First-principles data

Co₃IrRu₂ (space group Amm2, No. 38), substitutional In on the Ru site (InRu) (site 1 of 2), 1-in-12 replacement by BEEF-vdW → density of electronic states g(E) within roughly 0.4 eV on either side of the Fermi level 1.358 states/eV per atom, spin polarization P close to the Fermi level 1.37 %, total spin moment per cell 21.23 μB, largest single-site spin moment (m_max) 1.321 μB
Ga5P2As2Sb (space group C2), (100) surface, 8.9 Å film by DFT (LDA) → electron affinity (EA) 4.14 eV
CuSc₃Mg₃Ge₂(101̄0) slab (space group P6̄2m, No. 189), t_film = 18.1 Å by vdW-DF-cx → work function Φ 3.36 eV
Os₂RuP₁₂ (space group P1̄, No. 2) by DFT-PBEsol (remark: doubtful) → direction-averaged hole mass mh (harmonic mean) 0.525 m_0
NaCN₄H₃O (space group Pmma, No. 51), substitutional P on the C site (PC), 1-in-4 replacement by rev-vdW-DF2 (remark: doubtful) → theoretical maximum bandgap in the neighbourhood of the Fermi energy 1.722 eV
ZnMgCd₂O₄ (space group P1, No. 1) by DFT (LDA) → direction-averaged hole mass mh (harmonic mean) 0.385 m_0
Cu2Al2S3Se (space group C2), Co substituting for Cu, 1 in 8 by DFT-r2SCAN → theoretical maximum bandgap in the neighbourhood of the Fermi energy 1.088 eV, theoretical ε(lowest unoccupied) − ε(highest occupied) 1.088 eV
Cu2HgBr3I (space group P1) by DD-RSH-CAM → theoretical maximum bandgap in the neighbourhood of the Fermi energy 2.502 eV, theoretical ε(lowest unoccupied) − ε(highest occupied) 2.502 eV
Hf₂PbBaO₆ (space group Amm2, No. 38), substitutional Nb on the Hf site (NbHf), 1-in-6 replacement by DFT-PBEsol → substitution energy 3.00 eV
Sn₃GeS₂Se₆ (space group P3m1, No. 156), neutral Se-site vacancy (VSe) (site 6 of 6), simulation box of 36 atoms by r2SCAN+D3(BJ) → average outward displacement of the defect's nearest neighbors 0.185 Å, maximum host-atom displacement 0.436 Å
cadmium(II) iodide (CdI₂), substitutional Ag on the Cd site (AgCd) in a sheet, 1-in-16 replacement by r2SCAN+rVV10 → total spin moment per cell 1 μB, largest single-site spin moment (m_max) 0.175 μB
MoWSeTe₃ (space group P6̄m2, No. 187) by HSEsol → theoretical maximum bandgap in the neighbourhood of the Fermi energy 0.815 eV, theoretical ε(lowest unoccupied) − ε(highest occupied) 0.815 eV
BaSn5Te6 (space group C2/m) by DFT-PBEsol → me* 0.11 m_0
Ga₄InAsSb₄(1 0 0) slab (space group Imm2, No. 44), t_film = 4.3 Å by DFT-PBEsol → theoretical Eg^dir 1.275 eV
BaCa3Se4 (space group P4/mmm), (110) surface, 6.1 Å film by DFT-HSE06 → theoretical Eg^dir 3.089 eV
A-type Y2O3 (space group P-3m1), W substituting for Y, 1 in 18 by DFT-HSE06 → theoretical ε(lowest unoccupied) − ε(highest occupied) 2.953 eV, total spin moment per cell 3 μB, largest single-site spin moment (m_max) 2.197 μB
Co2Ni3Al2 (space group C2/m), (100) surface, 11.2 Å film by HISS → theoretical band gap 0.00 eV
Ti₈C₃N₂ (space group C2/m, No. 12), neutral C-site vacancy (VC) (site 1 of 2), 26-atom supercell, referenced to the pure elements by DFT (LDA) (remark: doubtful: it includes the strain energy of another functional's geometry) → formation enthalpy 2.58 eV
CmAs, slab cut parallel to the (001) plane, t ≈ 12 Å, Y replacing the outermost Cm atoms by DFT-HSE06 → magnetization M 1.75 μ_B/atom
BaTiO3 (space group C2221), Se substituting for O (site 3 of 5), 1 in 18 by DFT-r2SCAN → theoretical maximum bandgap in the neighbourhood of the Fermi energy 1.232 eV, theoretical ε(lowest unoccupied) − ε(highest occupied) 1.232 eV [expt.: undoped BaTiO3 (tetragonal, P4mm): band gap 3.2 eV (approximate)]
SnAg₂BaSe₃Te (space group P1, No. 1), substitutional Hg on the Ag site (HgAg) (site 1 of 2), 1-in-8 replacement by DFT-PBEsol → lattice constant a 6.616 Å, length of lattice vector b 6.631 Å, unit cell dimension c 6.763 Å, average nearest-neighbor distance at the 5-coordinate dopant site 2.945 Å, volume change per atom 0.479 %
Ga₃Zn₃Hf (space group R3̄m, No. 166), substitutional Ni on the Zn site (NiZn), 16.7% Ni-doped by r2SCAN+SOC → density of electronic states g(E) within roughly 0.4 eV on either side of the Fermi level 0.429 states/eV per atom
AlSe (space group P63mc), Br substituting for Se (site 4 of 4), 1 in 24 by BEEF-vdW (remark: doubtful: it includes the strain energy of another functional's geometry) → substitution energy 1.27 eV
InPtMg (space group I4mm, No. 107) by rev-vdW-DF2 → density of electronic states g(E) within roughly 0.2 eV on either side of the Fermi level 0.298 states/eV per atom, average electron speed at the Fermi level 8.739 10⁵ m/s
TiSi₂NbC₄ (space group P3m1, No. 156), neutral Ti-site vacancy (VTi), 32-atom supercell, referenced to the pure elements by MS0 (remark: doubtful: it includes the strain energy of another functional's geometry) → formation enthalpy 6.09 eV
AuLaBa₂ (space group P4mm, No. 99) by vdW-DF3-opt1 → density of electronic states g(E) within roughly 0.4 eV on either side of the Fermi level 1.309 states/eV per atom
arsenic monosulfide (AsS) (space group C2/m, No. 12), neutral F interstitial defect (Fᵢ), simulation box of 36 atoms by rVV10 → density of electronic states g(E) within roughly 0.4 eV on either side of the Fermi level 0.110 states/eV per atom
ZrScSi (space group P6̄2m, No. 189) by DFT-HSE06 → density of electronic states g(E) within roughly 0.4 eV on either side of the Fermi level 0.767 states/eV per atom
CaY3Ag4 (space group P4/mmm), neutral Y vacancy (site 3 of 3), 32-atom cell, from the pure elements by PET-OMAD-S (machine-learned potential) → formation enthalpy 2.24 eV
AlCo₂Fe₂ (space group R3̄m, No. 166) by MACE-MPA-0 (machine-learned potential) → lowest zone-centre optic mode frequency (negative when imaginary) 180.4 1/cm
HCuOF (space group P21/c), neutral F vacancy, 32-atom cell by TM (remark: doubtful) → theoretical maximum bandgap in the neighbourhood of the Fermi energy 1.029 eV
rhombohedral barium bismuthate, substitutional P on the O site (PO), 1-in-18 replacement by SevenNet-l3i5 (machine-learned potential) → substitution energy 4.29 eV